Computed values

formula, symmetry, method, result
RbKSiTe₃, #2, r2SCAN+rVV10, electric field gradient (EFG) Vzz at rubidium nuclei -2.89 ×10²¹ V/m²; rubidium electric field gradient (EFG) asymmetry parameter 0.99; absolute value of the nuclear quadrupole coupling constant of rubidium 9.33 MHz; highest NQR transition frequency for Rb 5.38 MHz; electric field gradient (EFG) Vzz at potassium nuclei 0.66 ×10²¹ V/m²; potassium electric field gradient (EFG) asymmetry parameter 0.68
La₆AlSb₂, #189, r2SCAN+rVV10, mean Bader charge on lanthanum atoms 0.92 e; mean Bader charge on aluminum atoms -1.82 e; mean Bader charge on antimony atoms -1.86 e
ZnScAlS₄, #74, r2SCAN meta-GGA, n(Zn 3d) per atom summed over filled states 10; occupied Zn 3d band center relative to the valence band maximum -6.42 eV; n(Sc 3d) per atom summed over filled states 1.6; n(Al 3p) per atom summed over filled states 1.7; n(S 3p) per atom summed over filled states 4.9; occupied S 3p band center relative to the valence band maximum -2.46 eV
NiRhTe₄, #12, r2SCAN+rVV10, mean Ni Bader volume 12.7 Å³; mean Rh Bader volume 17.7 Å³; mean Te Bader volume 27.6 Å³
Ba₆Tl₅, #71, r2SCAN meta-GGA, saturation magnetisation μ_0M_s 0.027 T; spin polarization at the Fermi level -79 %
Hf₂V₃Fe, #194, r2SCAN meta-GGA, electric field gradient (EFG) Vzz at hafnium nuclei 0.96 ×10²¹ V/m²; hafnium electric field gradient (EFG) asymmetry parameter 0.15; absolute value of the nuclear quadrupole coupling constant of hafnium 78.2 MHz; highest NQR transition frequency for Hf 16.7 MHz; electric field gradient (EFG) Vzz at vanadium nuclei 1.27 ×10²¹ V/m²; vanadium electric field gradient (EFG) asymmetry parameter 0.27
Sr4Y2Fe6O15, Fmm2, r2SCAN+U, average electron effective mass 1.20 m₀
SrRhPdSnSb, #129, r2SCAN meta-GGA, lightness (L*) 78; a* (CIELAB colour) -1; b* coordinate in CIELAB colour space 18; C* 18